Calculated properties

compound & functional & remark & result \\
\hline
Ni(111) on top of X1 oxyorthosilicate-structured La$_2$SiO$_5$(100) & r2SCAN+rVV10 with HSE06 band edges & - & electron barrier 2.74 eV \\
Pd(001) on top of fluorite-structured CaF$_2$(110) & r2SCAN+rVV10 with HSE06 band edges & - & electron barrier 4.84 eV \\
K(110) on top of rhombohedral perovskite-structured LaAlO$_3$(11$\bar{2}$0) & r2SCAN+rVV10 with HSE06 band edges & - & electron barrier 0.518 eV \\
tetragonal TaTe$_4$(100)/tetragonal InGaSb$_2$(100) [zincblende (110)] Schottky contact & r2SCAN+rVV10 with HSE06 band edges & this method failed a lab check: a barrier's change between two metals on one substrate & electron barrier 0.329 eV; hole barrier -0.216 eV \\
cubic Cu$_{15}$Si$_4$(100)/cubic YN(100) Schottky contact & r2SCAN+rVV10 with HSE06 band edges & this method failed a lab check: a barrier's change between two metals on one substrate & electron barrier -0.203 eV; hole barrier 1.27 eV \\
tetragonal Sr$_2$Nb$_5$O$_9$(001)/cubic CaF$_2$(110) Schottky contact & r2SCAN+rVV10 with HSE06 band edges & this method failed a lab check: a barrier's change between two metals on one substrate & electron barrier 3.04 eV; hole barrier 6.45 eV \\
GaP(100)/Cr$_3$Si interface & r2SCAN with HSE06 band edges & this method failed a lab check: a barrier's change between two contacts on one III–V crystal; this method failed a lab check: a barrier's change between two nitrides or other such compounds on Si or Ge & electron barrier 1.17 eV; hole barrier 1.06 eV \\
I4/mcm Ta5Ge3(110) on F-43m BN(110) & r2SCAN+rVV10 with HSE06 band edges & this method failed a lab check: a barrier's change between two metals on one substrate & electron barrier 2.89 eV; hole barrier 2.90 eV \\
hexagonal NiAs(10$\bar{1}$0)/monoclinic Sb$_2$AsS$_2$(20$\bar{1}$) Schottky contact & r2SCAN+rVV10 with HSE06 band edges & this method failed a lab check: a barrier's change between two metals on one substrate & electron barrier 0.601 eV; hole barrier 0.00540 eV \\
W(110) [Im$\bar{3}$m]/rhombohedral B$_6$P(01$\bar{1}$2) Schottky contact & r2SCAN+rVV10 with HSE06 band edges & this method failed a lab check: a barrier's change between two metals on one substrate & electron barrier 1.22 eV; hole barrier 1.98 eV \\
Au(111) on top of X2 oxyorthosilicate-structured Y$_2$SiO$_5$($\bar{1}$11) & r2SCAN+rVV10 with HSE06 band edges & - & electron barrier 3.96 eV \\
cubic Au(111)/hexagonal InGaO$_3$(0001) Schottky contact & r2SCAN+rVV10 with HSE06 band edges & this method failed a lab check: a barrier's change between two metals on one substrate & electron barrier -0.0888 eV; hole barrier 3.39 eV \\
cubic VRh$_3$(100)/tetragonal MgSiAs$_2$(001) Schottky contact & r2SCAN+rVV10 with HSE06 band edges & this method failed a lab check: a barrier's change between two metals on one substrate & electron barrier 0.947 eV; hole barrier 0.810 eV \\
Fm-3m Cu(100) on I41/amd BaCu2O2(001) & r2SCAN+rVV10 with HSE06 band edges & this method failed a lab check: a barrier's change between two metals on one substrate & electron barrier 0.987 eV; hole barrier 1.60 eV \\
Ru(0001)/single-layer MoSSe (Se side down) contact & r2SCAN+rVV10 with HSE06 band edges & this method failed a lab check: a barrier's change between two contacts, against spectra & electron barrier 0.941 eV; hole barrier 1.01 eV \\
Ta on Ga2AsP(001) & r2SCAN with HSE06 band edges & this method failed a lab check: a barrier's change between two contacts on one III–V crystal; this method failed a lab check: a barrier's change between two nitrides or other such compounds on Si or Ge & electron barrier 1.12 eV; hole barrier 0.690 eV \\
cubic Au(110)/tetragonal Si$_3$Ge(112) [diamond structure (110)] Schottky contact, fit 3 & r2SCAN+rVV10 with HSE06 band edges & this method failed a lab check: a barrier's change between two metals on one substrate & electron barrier 0.606 eV; hole barrier 0.219 eV \\
Cmcm Hf3AlN(001) on Pnna BiTaO4(010) & r2SCAN+rVV10 with HSE06 band edges & this method failed a lab check: a barrier's change between two metals on one substrate & electron barrier 0.147 eV; hole barrier 4.07 eV \\
Ni(111) on top of fluorite-structured CaF$_2$(110) & r2SCAN+rVV10 with HSE06 band edges & - & electron barrier 4.32 eV \\
hexagonal YSi$_2$(11$\bar{2}$0)/tetragonal InGaSb$_2$(100) [zincblende (110)] Schottky contact, fit 3 & r2SCAN+rVV10 with HSE06 band edges & this method failed a lab check: a barrier's change between two metals on one substrate & electron barrier 0.0455 eV; hole barrier 0.0670 eV \\
Y(0001)/single-layer HfSe$_2$ contact & r2SCAN+rVV10 with HSE06 band edges & the sheet didn't stay whole; this method failed a lab check: a barrier's change between two contacts, against spectra & electron barrier 0.153 eV; hole barrier 0.983 eV \\
monoclinic TaSe$_3$(001)/hexagonal WS$_2$(0001) Schottky contact & r2SCAN+rVV10 with HSE06 band edges & this method failed a lab check: a barrier's change between two metals on one substrate & electron barrier 1.37 eV; hole barrier 0.136 eV \\
P-31c Ti3O(10-11) on Fm-3m MgS(100), fit 2 & r2SCAN+rVV10 with HSE06 band edges & this method failed a lab check: a barrier's change between two metals on one substrate & electron barrier 0.694 eV; hole barrier 3.14 eV \\
cubic Co$_2$MnSi(111)/InSe(0001) [P$\bar{6}$m2] Schottky contact & r2SCAN+rVV10 with HSE06 band edges & this method failed a lab check: a barrier's change between two metals on one substrate & electron barrier 0.576 eV; hole barrier 0.525 eV \\
Fm-3m NbN(100) on F-43m GaSb(100) & r2SCAN+rVV10 with HSE06 band edges & this method failed a lab check: a barrier's change between two metals on one substrate & electron barrier 0.709 eV; hole barrier -0.0944 eV \\
cubic Pt(111)/rhombohedral LaAlO$_3$(0001) Schottky contact & r2SCAN+rVV10 with HSE06 band edges & this method failed a lab check: a barrier's change between two metals on one substrate & electron barrier 2.34 eV; hole barrier 2.90 eV \\
hexagonal Ti$_2$AlN(0001)/rhombohedral Ca$_2$AsI(0001) Schottky contact & r2SCAN+rVV10 with HSE06 band edges & this method failed a lab check: a barrier's change between two metals on one substrate & electron barrier 1.20 eV; hole barrier 0.900 eV \\
orthorhombic Mo$_2$C(101)/rhombohedral KHoS$_2$(0001) Schottky contact & r2SCAN+rVV10 with HSE06 band edges & this method failed a lab check: a barrier's change between two metals on one substrate; 4f levels left out & electron barrier 1.18 eV; hole barrier 2.00 eV \\
cubic Ag(111)/cubic BeSe(111)A Schottky contact, fit 3 & r2SCAN+rVV10 with HSE06 band edges & this method failed a lab check: a barrier's change between two metals on one substrate & electron barrier 1.72 eV; hole barrier 1.61 eV \\
tetragonal CoPt(001)/cubic ZnRh$_2$O$_4$(100) Schottky contact & r2SCAN+rVV10 with HSE06 band edges & this method failed a lab check: a barrier's change between two metals on one substrate & electron barrier 1.51 eV; hole barrier 1.43 eV \\
Fd-3m YNi2(110) on I-42d ZnSnSb2(110) & r2SCAN+rVV10 with HSE06 band edges & this method failed a lab check: a barrier's change between two metals on one substrate & electron barrier 0.310 eV; hole barrier 0.0518 eV \\
Fm-3m TiC(100) on P-3m1 Mg3Sb2(10-11) & r2SCAN+rVV10 with HSE06 band edges & this method failed a lab check: a barrier's change between two metals on one substrate & electron barrier 0.637 eV; hole barrier -0.120 eV \\